crystal & system & theory & remark & activation energy relative to the separately adsorbed reactants [eV] \\
\hline
the reaction MoO2(acac)2* + H* → MoO2(acac)* + Hacac* on Mo(110) precovered with 4.6 H per nm² & 1.75 nm² cell, Hacac: acetylacetone (enol), acac: acetylacetonate & RPBE//rev-vdW-DF2 & an adsorbed state may be short-lived; the barrier may be too high, as the path starts above the reactants' lowest state; the barrier may be too low, as DFT didn't follow the whole path; a lower path may have been missed; only an estimate, as no saddle converged & 2.16 \\
the reaction Al(CH3)3Cl* + ZrCpCl2* → Zr(CH3)CpCl2* + Al(CH3)2Cl* on Al-terminated D023-ZrAl3(110) & - & rev-vdW-DF2 & this method missed its lab check & 1.03 \\
reaction Ir(Cp)* + O* → Ir(cyclo[CCHCHCHCH])* + OH* on Ir(100) & - & rev-vdW-DF2 & this method missed its lab check & 1.45 \\
conversion of adsorbed AlI$_3$ and adsorbed NiCl$_2$ into adsorbed AlClI$_3$ and adsorbed NiCl on Al-terminated NiAl(100) & - & r²SCAN+rVV10//rev-vdW-DF2 & the same calculation in rev-vdW-DF2 missed its lab check; close to its periodic image, so may depend on the cell's size; further bonds break past the saddle & 0.47 \\
reaction Pt(CH3)3(Cp)* + O* → Pt(CH3)3* + cyclo[CH(O)CHCHCHCH]* on Pt(111) & - & RPBE//rev-vdW-DF2 & only an estimate, as no saddle converged & 0.59 \\
reaction RuCp2* + O* → Ru(cyclo[CCHCHCHCH])(Cp)* + OH* on Ru(0001) precovered with 10.1 O per nm² & 1.59 nm² cell & rev-vdW-DF2 & this method missed its lab check on clean surfaces' barriers; the barrier may be too high, as the path starts above the reactants' lowest state & 1.40 \\
reaction Cu(hfac)* + H* → Cu* + Hhfac* on Al/Cu-terminated η2-CuAl(001) (axes b < c < a) & Hhfac: hexafluoroacetylacetone (enol), hfac: hexafluoroacetylacetonate & optB88-vdW//rev-vdW-DF2 & the same calculation in rev-vdW-DF2 missed its lab check; the saddle is only one stage's, and another may be higher; DFT didn't follow the whole path & 1.65 \\
reaction Rh(C2H4)2(Cp)* + O* → Rh(cyclo[CCHCHCHCH])(C2H4)2* + OH* on Rh(100) & - & optB88-vdW//rev-vdW-DF2 & the same calculation in rev-vdW-DF2 missed its lab check; an adsorbate's ring lies on the surface, and has nearly left its metal & 1.12 \\